DFT results

- Na3OCl (Pm-3m), holes: r2SCAN with spin–orbit coupling (remark: The holes are so heavy that they may hop rather than move in bands, which the calculation assumes) S (600 K, doping 1e+18 cm⁻³) 910 μV/K, S (600 K, doping 1e+19 cm⁻³) 712 μV/K, S (600 K, doping 1e+20 cm⁻³) 514 μV/K, S (600 K, doping 1e+21 cm⁻³) 317 μV/K
- Ca2BN2F (Pnma), holes: HSE06 with spin–orbit coupling S (600 K, doping 1e+18 cm⁻³) 611 μV/K, S (600 K, doping 1e+19 cm⁻³) 413 μV/K, S (600 K, doping 1e+20 cm⁻³) 221 μV/K, S (600 K, doping 1e+21 cm⁻³) 64 μV/K
- magnesium mercury selenide (Mg2HgSe3) (Cc), mobile electrons: HSE06 with spin–orbit coupling S (600 K, doping 1e+18 cm⁻³) -367 μV/K, S (600 K, doping 1e+19 cm⁻³) -181 μV/K, S (600 K, doping 1e+20 cm⁻³) -57 μV/K
- cesium tin selenide (Cs2SnSe3) (C2/m), mobile electrons: HSE06 with spin–orbit coupling S (600 K, doping 1e+18 cm⁻³) -625 μV/K, S (600 K, doping 1e+19 cm⁻³) -429 μV/K, S (600 K, doping 1e+20 cm⁻³) -247 μV/K, S (600 K, doping 1e+21 cm⁻³) -99 μV/K